Within MS1, a (001)-oriented film of TiMoAl4 (thickness ≈ 12 Å, indexed as {001} in the underlying tetragonal cell, Ni substituted for the outermost Ti) is found to have a work function of 4.19 eV.